Calculated properties

Within PET-OMat-S (machine-learned potential), the zirconium tungsten aluminum carbide Zr3W3Al2C4 [P3m1] is found to have an isotropic shear modulus μ (Hill approximation) of 107.0 GPa, an aggregate Young's modulus Y (VRH) of 268.6 GPa, an elastic stiffness coefficient c11 of 302.9 GPa, an elastic stiffness coefficient c12 of 102.5 GPa, an elastic stiffness coefficient c13 of 136.7 GPa and an elastic stiffness coefficient c33 of 291.8 GPa.
the gold thallium chloride AuTlCl4 [C2/m] was studied in PBE+D3(BJ) (remark: doubtful), where its mean density of states in a window of roughly ±0.2 eV centred on E_F equals 0.368 states/eV per atom.